crystal & symmetry & theory & result \\
\hline
NaMgP & P4/nmm & a fit to the RPA's screening (on r²SCAN's bands) & inverse range of the screening 1.11 Å⁻¹ \\
beta-CrK₂O₄ & - & HSE & theoretical band gap 4.50 eV \\
FeLaN₂ & I4̄2d & r²SCAN & largest atomic moment 3.22 μB; magnetisation 0.00 T; lead of parallel spins over the best other order -491.2 meV per magnetic atom \\
LiLuO₂ & I4₁/amd & r²SCAN & theoretical band gap 4.62 eV \\